AlMgCa in Pmmn, no. 59
functional: DFT-r2SCAN
optical absorption per unit volume of a small spherical particle in water between 400 and 700 nm: 22 μm²/μm³
optical absorption per unit volume of a small spherical particle in water between 700 and 1350 nm: 3.9 μm²/μm³

NbNi5 in F-43m
functional: DFT-r2SCAN
optical absorption per unit volume of a small spherical particle in water between 400 and 700 nm: 11 μm²/μm³
optical absorption per unit volume of a small spherical particle in water between 700 and 1350 nm: 2.8 μm²/μm³

SrPd4SbAs2 in P4/mmm
functional: DFT-r2SCAN
optical absorption per unit volume of a small spherical particle in water between 400 and 700 nm: 25 μm²/μm³
optical absorption per unit volume of a small spherical particle in water between 700 and 1350 nm: 8.7 μm²/μm³

Ga<sub>2</sub>MnSc<sub>6</sub> in P-62m, no. 189
functional: DFT-r2SCAN
optical absorption per unit volume of a small spherical particle in water between 400 and 700 nm: 19 μm²/μm³
optical absorption per unit volume of a small spherical particle in water between 700 and 1350 nm: 6.7 μm²/μm³

Ni<sub>3</sub>Sc<sub>2</sub>Ge in P6<sub>3</sub>/mmc, no. 194
functional: DFT-r2SCAN
optical absorption per unit volume of a small spherical particle in water between 400 and 700 nm: 16 μm²/μm³
optical absorption per unit volume of a small spherical particle in water between 700 and 1350 nm: 4.4 μm²/μm³

YPt2ZnGa in I-4m2
functional: DFT-r2SCAN
optical absorption per unit volume of a small spherical particle in water between 400 and 700 nm: 24 μm²/μm³
optical absorption per unit volume of a small spherical particle in water between 700 and 1350 nm: 4.0 μm²/μm³

PdRhSrP<sub>2</sub> in I-4m2, no. 119
functional: DFT-r2SCAN
optical absorption per unit volume of a small spherical particle in water between 400 and 700 nm: 19 μm²/μm³
optical absorption per unit volume of a small spherical particle in water between 700 and 1350 nm: 6.6 μm²/μm³

HfScN<sub>2</sub> in P4/mmm, no. 123
functional: DFT-r2SCAN
optical absorption per unit volume of a small spherical particle in water between 400 and 700 nm: 46 μm²/μm³
optical absorption per unit volume of a small spherical particle in water between 700 and 1350 nm: 2.3 μm²/μm³

ZnBaGe in P6<sub>3</sub>/mmc, no. 194
functional: DFT-r2SCAN
optical absorption per unit volume of a small spherical particle in water between 400 and 700 nm: 14 μm²/μm³
optical absorption per unit volume of a small spherical particle in water between 700 and 1350 nm: 4.1 μm²/μm³

Au<sub>9</sub>AgPd<sub>2</sub> in P4/mmm, no. 123
functional: DFT-r2SCAN
optical absorption per unit volume of a small spherical particle in water between 400 and 700 nm: 24 μm²/μm³
optical absorption per unit volume of a small spherical particle in water between 700 and 1350 nm: 4.6 μm²/μm³

Ba2CuZn6Ga in R-3m
functional: DFT-r2SCAN
optical absorption per unit volume of a small spherical particle in water between 400 and 700 nm: 17 μm²/μm³
optical absorption per unit volume of a small spherical particle in water between 700 and 1350 nm: 4.8 μm²/μm³

Ni<sub>2</sub>Mg<sub>3</sub>Y in C2/m, no. 12
functional: DFT-r2SCAN
optical absorption per unit volume of a small spherical particle in water between 400 and 700 nm: 20 μm²/μm³
optical absorption per unit volume of a small spherical particle in water between 700 and 1350 nm: 5.2 μm²/μm³

ZrHfSc<sub>3</sub> in C2/m, no. 12
functional: DFT-r2SCAN
optical absorption per unit volume of a small spherical particle in water between 400 and 700 nm: 16 μm²/μm³
optical absorption per unit volume of a small spherical particle in water between 700 and 1350 nm: 5.6 μm²/μm³

RhPtIn2 in P4/mmm
functional: DFT-r2SCAN
optical absorption per unit volume of a small spherical particle in water between 400 and 700 nm: 23 μm²/μm³
optical absorption per unit volume of a small spherical particle in water between 700 and 1350 nm: 6.6 μm²/μm³

Hf6ZrIn in Amm2
functional: DFT-r2SCAN
optical absorption per unit volume of a small spherical particle in water between 400 and 700 nm: 17 μm²/μm³
optical absorption per unit volume of a small spherical particle in water between 700 and 1350 nm: 4.7 μm²/μm³

Zn<sub>3</sub>Au<sub>3</sub>Zr<sub>2</sub> in R3m, no. 160
functional: DFT-r2SCAN
optical absorption per unit volume of a small spherical particle in water between 400 and 700 nm: 14 μm²/μm³
optical absorption per unit volume of a small spherical particle in water between 700 and 1350 nm: 5.3 μm²/μm³

Ni<sub>4</sub>MnZr in F-43m, no. 216
functional: DFT-r2SCAN
optical absorption per unit volume of a small spherical particle in water between 400 and 700 nm: 16 μm²/μm³
optical absorption per unit volume of a small spherical particle in water between 700 and 1350 nm: 2.9 μm²/μm³

Ag<sub>2</sub>BaLi<sub>4</sub> in P4<sub>2</sub>/mnm, no. 136
functional: DFT-r2SCAN
optical absorption per unit volume of a small spherical particle in water between 400 and 700 nm: 54 μm²/μm³
optical absorption per unit volume of a small spherical particle in water between 700 and 1350 nm: 4.7 μm²/μm³

Ga<sub>4</sub>Cu<sub>2</sub>Pd<sub>3</sub> in C2/m, no. 12
functional: DFT-r2SCAN
optical absorption per unit volume of a small spherical particle in water between 400 and 700 nm: 21 μm²/μm³
optical absorption per unit volume of a small spherical particle in water between 700 and 1350 nm: 3.3 μm²/μm³

PtZr<sub>3</sub> in Cmcm, no. 63
functional: DFT-r2SCAN
optical absorption per unit volume of a small spherical particle in water between 400 and 700 nm: 13 μm²/μm³
optical absorption per unit volume of a small spherical particle in water between 700 and 1350 nm: 3.8 μm²/μm³

Au<sub>2</sub>Pd<sub>6</sub>Ti in Fmmm, no. 69
functional: DFT-r2SCAN
optical absorption per unit volume of a small spherical particle in water between 400 and 700 nm: 12 μm²/μm³
optical absorption per unit volume of a small spherical particle in water between 700 and 1350 nm: 3.7 μm²/μm³

BiAu<sub>4</sub>Mg<sub>5</sub> in P4/mmm, no. 123
functional: DFT-r2SCAN
optical absorption per unit volume of a small spherical particle in water between 400 and 700 nm: 10 μm²/μm³
optical absorption per unit volume of a small spherical particle in water between 700 and 1350 nm: 1.7 μm²/μm³

ordered V<sub>2</sub>W<sub>0.5</sub>Mo<sub>0.5</sub> in F-43m, no. 216
functional: DFT-r2SCAN
optical absorption per unit volume of a small spherical particle in water between 400 and 700 nm: 9.1 μm²/μm³
optical absorption per unit volume of a small spherical particle in water between 700 and 1350 nm: 3.1 μm²/μm³

NbMgGe in P4/nmm, no. 129
functional: DFT-r2SCAN
optical absorption per unit volume of a small spherical particle in water between 400 and 700 nm: 9.1 μm²/μm³
optical absorption per unit volume of a small spherical particle in water between 700 and 1350 nm: 5.7 μm²/μm³